We ran DFT-r2SCAN on beta-Ni2As2O7 (space group C2/m) and found that its density is 4.97 g/cm³, its energy above competing phases is 37 meV/atom and its cohesive energy is 4.45 eV/atom.
We ran DFT-r2SCAN on Fe2VAl (space group Cmcm, no. 63) and found that its density is 6.94 g/cm³, its energy above competing phases is 42 meV/atom and its cohesive energy is 4.62 eV/atom.
When Mn2BiSb (space group P6_3/mmc, no. 194) is calculated with DFT-r2SCAN, the density is 7.77 g/cm³, the cohesive energy is 2.91 eV/atom and the states at Fermi level is 0.282 per eV per atom.
When CeUNi2Al (space group Cmmm, no. 65) (ISPIN = 1) is calculated with DFT-r2SCAN, the density is 9.51 g/cm³, the cohesive energy is 4.74 eV/atom and the states at Fermi level is 0.742 per eV per atom.
When PbBiU4N4 (space group P4/mmm) is calculated with r2SCAN+rVV10, the density is 12.30 g/cm³, the energy above competing phases is -23 meV/atom, the cohesive energy is 6.24 eV/atom and the states at Fermi level is 0.66 per eV per atom.
We ran r2SCAN+U on Ba2LaNiO5 (space group Ima2, no. 46) and found that its density is 6.32 g/cm³ and its energy above competing phases is 15 meV/atom.
When LaNi2Sn2 (space group P2_1/m, no. 11) is calculated with DFT-r2SCAN, the density is 8.08 g/cm³, the energy above competing phases is -17 meV/atom, the cohesive energy is 4.53 eV/atom and the states at Fermi level is 0.61 per eV per atom.
When KSrNbTcO6 (space group F-43m, no. 216) is calculated with r2SCAN+rVV10, the density is 5.50 g/cm³ and the cohesive energy is 6.00 eV/atom.
We ran DFT (LDA) on Li3Ba2Mg (space group P6_3/mmc, no. 194) and found that its density is 2.89 g/cm³ and its states at Fermi level is 1.03 per eV per atom.
When ZrI (space group R-3m) is calculated with r2SCAN+D3, the density is 6.18 g/cm³, the energy above competing phases is 50 meV/atom and the states at Fermi level is 0.19 per eV per atom.
We ran DFT-r2SCAN on BiS9 (space group P321, no. 150) (ISPIN = 1) and found that its density is 2.83 g/cm³ and its cohesive energy is 2.85 eV/atom.
We ran DFT-r2SCAN on CePd2As2 (space group I4/mmm, no. 139) and found that its density is 8.67 g/cm³, its energy above competing phases is 25 meV/atom, its cohesive energy is 4.52 eV/atom and its states at Fermi level is 0.37 per eV per atom.
We ran DFT-r2SCAN on Cs3In6Cl (space group Pm-3m) and found that its density is 4.87 g/cm³, its energy above competing phases is 88 meV/atom, its cohesive energy is 2.36 eV/atom and its states at Fermi level is 0.22 per eV per atom.
We ran DFT-r2SCAN on L12 MnZn3 (space group Pm-3m, no. 221) and found that its density is 7.54 g/cm³, its energy above competing phases is -24 meV/atom, its cohesive energy is 2.01 eV/atom and its states at Fermi level is 0.37 per eV per atom.
We ran r2SCAN+rVV10 on MgAl2Te4 (space group P-42m) and found that its density is 4.36 g/cm³, its energy above competing phases is 17 meV/atom and its cohesive energy is 3.43 eV/atom.
We ran DFT-PBE on α-NaAlO2 (space group R-3m) and found that its density is 3.49 g/cm³, its energy above competing phases is 63 meV/atom and its cohesive energy is 5.19 eV/atom. In experiments on it, the density is 3.61 g/cm³ (α-NaFeO2 type, high-pressure form, synthesised at 110 kbar and 900 C).